DFT results

compound	symmetry	functional	calculated E$_{g}$ (G0W0, no excitonic correction) [eV]
rhombohedral LaKO$_{2}$	R$\bar{3}$m, rhombohedral	G0W0 from r²SCAN, before the exciton	5.85